First-principles data

crystal, symmetry, method, result
LaNiPdGa, #187, r²SCAN, quadrupole coupling size (Pd) 180 MHz; highest NQR line (Pd) 53.9 MHz; field gradient Vzz (Ga) 9.53 ×10²¹ V/m²; field gradient's asymmetry (Ga) 0.00; quadrupole coupling size (Ga) 39.4 MHz; highest NQR line (Ga) 19.7 MHz
TlSrIO₆, #149, r²SCAN, quadrupole coupling size (O) 8.55 MHz; highest NQR line (O) 2.42 MHz
MgMnF₄, #15, r2SCAN+U, quadrupole coupling size (Mn) 24.9 MHz; highest NQR line (Mn) 7.34 MHz
Ti₃Mn₂RuSi₃, #38, r²SCAN, quadrupole coupling size (Ru) 125 MHz; highest NQR line (Ru) 37.3 MHz
SrMgAgZn₂, #44, r²SCAN, quadrupole coupling size (Mg) 2.13 MHz; highest NQR line (Mg) 0.623 MHz; field gradient Vzz (Ag) -5.86 ×10²¹ V/m²; field gradient's asymmetry (Ag) 0.91
Rb4CuZn3F12, I4/mmm, r2SCAN+U, quadrupole coupling size (Cu) 154 MHz; highest NQR line (Cu) 77.1 MHz
RbKNpO4, I4mm, r2SCAN+U, quadrupole coupling size (K) 0.784 MHz; highest NQR line (K) 0.392 MHz
LaNi₂Sn₂, #139, r²SCAN, quadrupole coupling size (Ni) 0.629 MHz; highest NQR line (Ni) 0.314 MHz; field gradient Vzz (Sn) 13.6 ×10²¹ V/m²; field gradient's asymmetry (Sn) 0.00
Sc₄Pd₂AuIn, #166, r²SCAN, quadrupole coupling size (In) 68.0 MHz; highest NQR line (In) 11.3 MHz
Mg₂Cu₃In₃, #193, r²SCAN, quadrupole coupling size (Cu) 9.42 MHz; highest NQR line (Cu) 4.71 MHz; field gradient Vzz (In) -13.4 ×10²¹ V/m²; field gradient's asymmetry (In) 0.89; quadrupole coupling size (In) 250 MHz; highest NQR line (In) 38.8 MHz
Cu6MgOF11, P1, r2SCAN+U, quadrupole coupling size (O) 4.47 MHz; highest NQR line (O) 1.33 MHz
ScTiS₃, #12, r²SCAN, quadrupole coupling size (Ti) 13.7 MHz; highest NQR line (Ti) 2.66 MHz
NiV₂O₄(SeO₃)₂, #2, r2SCAN+U, quadrupole coupling size (V) 6.06 MHz; highest NQR line (V) 1.21 MHz; field gradient Vzz (Se) -38.1 ×10²¹ V/m²; field gradient's asymmetry (Se) 0.24
Sr₂CaMoN₄, #31, r²SCAN, quadrupole coupling size (Ca) 1.63 MHz; highest NQR line (Ca) 0.348 MHz; field gradient Vzz (Mo) 8.58 ×10²¹ V/m²; field gradient's asymmetry (Mo) 0.34; quadrupole coupling size (Mo) 4.57 MHz; highest NQR line (Mo) 1.34 MHz
CrTaNbO₆, #102, r2SCAN+U, quadrupole coupling size (Ta) 641 MHz; highest NQR line (Ta) 137 MHz; field gradient Vzz (Nb) 5.63 ×10²¹ V/m²; field gradient's asymmetry (Nb) 0.70; quadrupole coupling size (Nb) 43.6 MHz; highest NQR line (Nb) 6.97 MHz
TaCoAu, Cmcm, r²SCAN, quadrupole coupling size (Co) 37.0 MHz; highest NQR line (Co) 7.64 MHz
BaBiCoO₄, #2, r2SCAN+U, quadrupole coupling size (Bi) 695 MHz; highest NQR line (Bi) 114 MHz; field gradient Vzz (Co) 11.7 ×10²¹ V/m²; field gradient's asymmetry (Co) 0.19; quadrupole coupling size (Co) 119 MHz; highest NQR line (Co) 25.4 MHz
BaCdSbI, #166, r2SCAN+rVV10, quadrupole coupling size (I) 15.3 MHz; highest NQR line (I) 4.58 MHz
(NH₄)₂CrF₆, #164, r2SCAN+U+rVV10, quadrupole coupling size (Cr) 40.1 MHz; highest NQR line (Cr) 20.1 MHz; field gradient Vzz (F) 9.40 ×10²¹ V/m²; field gradient's asymmetry (F) 0.36
Cu3As4O6F6, I23, r2SCAN+U, quadrupole coupling size (As) 213 MHz; highest NQR line (As) 106 MHz; field gradient Vzz (O) 11.9 ×10²¹ V/m²; field gradient's asymmetry (O) 0.83; quadrupole coupling size (O) 7.38 MHz; highest NQR line (O) 2.01 MHz
CaCuAg₂Al₂, #65, r²SCAN, quadrupole coupling size (Al) 7.37 MHz; highest NQR line (Al) 2.05 MHz
Zr3NbBi, C2/m, r²SCAN, quadrupole coupling size (Bi) 144 MHz; highest NQR line (Bi) 23.9 MHz
Ba₂PdPt₂, #15, r²SCAN, quadrupole coupling size (Pd) 139 MHz; highest NQR line (Pd) 41.7 MHz
Sr₂PdAuSb₂, #187, r2SCAN+rVV10, quadrupole coupling size (Pd) 67.7 MHz; highest NQR line (Pd) 20.3 MHz
RbAl₂Br₈, #12, r2SCAN+rVV10, quadrupole coupling size (Al) 5.88 MHz; highest NQR line (Al) 1.76 MHz
Ta₂MoCr, #123, r²SCAN, quadrupole coupling size (Cr) 3.77 MHz; highest NQR line (Cr) 1.88 MHz
Nd2MgNi2, P4/mbm, r²SCAN, quadrupole coupling size (Ni) 14.3 MHz; highest NQR line (Ni) 7.16 MHz
KCrCl2F, P4/mmm, r2SCAN+U, quadrupole coupling size (Cr) 24.4 MHz; highest NQR line (Cr) 12.2 MHz; field gradient Vzz (Cl) 8.23 ×10²¹ V/m²; field gradient's asymmetry (Cl) 0.35; quadrupole coupling size (Cl) 16.3 MHz; highest NQR line (Cl) 8.29 MHz
ScPdGa2, Pnma, r²SCAN, quadrupole coupling size (Pd) 54.9 MHz; highest NQR line (Pd) 15.8 MHz
LaNiAuAl₅, #44, r²SCAN, quadrupole coupling size (Ni) 5.07 MHz; highest NQR line (Ni) 2.72 MHz
Na₂Mg₂WO₆, #12, r²SCAN, quadrupole coupling size (Mg) 4.37 MHz; highest NQR line (Mg) 1.30 MHz; field gradient Vzz (W) 14.1 ×10²¹ V/m²; field gradient's asymmetry (W) 0.11
SrCu₂Sn, #166, r²SCAN, quadrupole coupling size (Cu) 32.2 MHz; highest NQR line (Cu) 16.1 MHz; field gradient Vzz (Sn) 5.71 ×10²¹ V/m²; field gradient's asymmetry (Sn) 0.00